hexagonal Ru3Ni (P-6m2), gold replacing nickel (Au_Ni), substituted fraction x = 1/9 by BEEF-vdW -> mean density of states in a window of roughly ±0.4 eV centred on E_F 1.037 states/eV per atom
tetragonal Np2SO (P4/mmm) by PBEsol -> mean density of states in a window of roughly ±0.4 eV centred on E_F 2.304 states/eV per atom, electron spin polarization in an energy window around E_F 72.54 %, G_H 78.88 GPa, Young's modulus E in the Hill approximation 197.9 GPa, maximum site-projected spin moment 3.118 Bohr magnetons, formation energy referenced to the Fm-3m phases of NpS and NpO 205.7 meV per atom
MoCoNiSi3 (Pm) by SCAN+rVV10 -> mean density of states in a window of roughly ±0.4 eV centred on E_F 0.486 states/eV per atom
monoclinic VSnSe4 (P2/m) by rev-vdW-DF2 -> mean density of states in a window of roughly ±0.4 eV centred on E_F 0.628 states/eV per atom, electron spin polarization in an energy window around E_F 29.59 %, maximum site-projected spin moment 0.703 Bohr magnetons
rhombohedral Ba6Ru2N6O (R-3) by r2SCAN -> mean density of states in a window of roughly ±0.4 eV centred on E_F 0.363 states/eV per atom, electron spin polarization in an energy window around E_F 50.19 %, maximum site-projected spin moment 0.602 Bohr magnetons
orthorhombic Nb2W2Ge3Si5 (Pmm2) by GAM -> mean density of states in a window of roughly ±0.4 eV centred on E_F 0.259 states/eV per atom
Fe2P-type Pd2Si by r2SCAN -> mean density of states in a window of roughly ±0.4 eV centred on E_F 0.211 states/eV per atom
C15 LaRh2 (Fd-3m), Ni substituting for Rh, 1 in 16 by r2SCAN+rVV10 (remark: doubtful: the average over energy may be far from the value at the Fermi level itself, and can even change the other way) -> mean density of states in a window of roughly ±0.4 eV centred on E_F 0.566 states/eV per atom
triclinic Hf5ZrTi2N4 (P1) by BEEF-vdW -> mean density of states in a window of roughly ±0.4 eV centred on E_F 0.473 states/eV per atom
trigonal InBi4Te7 (P-3m1) by HSE06+D3(BJ) -> mean density of states in a window of roughly ±0.4 eV centred on E_F 0.193 states/eV per atom
orthorhombic FeCo2Si2 (Pmma) by r2SCAN -> mean density of states in a window of roughly ±0.4 eV centred on E_F 0.586 states/eV per atom, electron spin polarization in an energy window around E_F -18.07 %, maximum site-projected spin moment 2.527 Bohr magnetons
La2BiO2 (I4/mmm), Mg substituting for Bi, 20% Mg by PBEsol -> mean density of states in a window of roughly ±0.4 eV centred on E_F 0.222 states/eV per atom
tetragonal VTaO4 (I-4m2), neutral tantalum vacancy defect (Va_Ta), simulation box of 30 atoms by WC -> mean density of states in a window of roughly ±0.4 eV centred on E_F 0.303 states/eV per atom, electron spin polarization in an energy window around E_F 89.51 %, total magnetic moment per cell 4.995 Bohr magnetons, maximum site-projected spin moment 1.764 Bohr magnetons
orthorhombic Ba5Pt2In (Fmmm) by HSE06 -> mean density of states in a window of roughly ±0.4 eV centred on E_F 0.602 states/eV per atom
orthorhombic RuAgCuO4 (Imma), cobalt replacing ruthenium (Co_Ru), substituted fraction x = 1/4 by r2SCAN -> mean density of states in a window of roughly ±0.4 eV centred on E_F 0.366 states/eV per atom, electron spin polarization in an energy window around E_F -10.94 %, total magnetic moment per cell 6.708 Bohr magnetons, maximum site-projected spin moment 1.562 Bohr magnetons
β-Mn-type Mo3Al2C by r2SCAN+rVV10 -> mean density of states in a window of roughly ±0.4 eV centred on E_F 0.622 states/eV per atom